First-principles data

PtAl₂ (platinum dialuminide) in No. 225, fluorite phase, constant 2 GPa hydrostatic tensile prestress, uniaxial tension along [100] with all other stresses relaxed, stress and strain measured from the prestressed state
functional: DFT-r2SCAN
remark: past the first instability in r2SCAN
deformation enthalpy at 40% elongation: 608.4 meV per atom
deformation enthalpy at 42.5% elongation: 681.5 meV per atom
deformation enthalpy at 45% elongation: 756.5 meV per atom
deformation enthalpy at 47.5% elongation: 832.9 meV per atom
deformation enthalpy at 50% elongation: 910.1 meV per atom
deformation enthalpy at 52.5% elongation: 987.6 meV per atom